- AlGaSSe₂ in a single α-In₂Se₃-type layer with bottom-up stacking Se, Al, S, Ga, Se, the polar form is the one with its fourfold metal below, in a form with sixfold metals and the middle anion centred (AbCaB), on the polar form's lattice: r²SCAN+rVV10 (remark: not checked against measurements; the polar form has no barrier to reversal) relative energy (polar phase set to zero) 401.90 meV per 5-atom cell
- an α-In2Se3-type monolayer of Ga2Se2Te (Se-Ga-Te-Ga-Se from the bottom), in a form with both metals fourfold, on its own relaxed lattice: DFT (PBEsol) (remark: not checked against measurements; rough, as the gap is nearly or fully closed; the gap closes away from the polar form, so it's sensitive to the k-mesh; the polar form is unstable) relative energy (polar phase set to zero) -56.41 meV per 5-atom cell
- GaInSSe₂ in a single α-In₂Se₃-type layer with bottom-up stacking Se, Ga, S, In, Se, the polar form is the one with its fourfold metal below, in the reversed form with its fourfold metal above, on the polar form's lattice: DFT-LDA (remark: not checked against measurements) relative energy (polar phase set to zero) 486.70 meV per 5-atom cell, step in the planar-averaged electrostatic potential, upper vacuum minus lower 1.198 V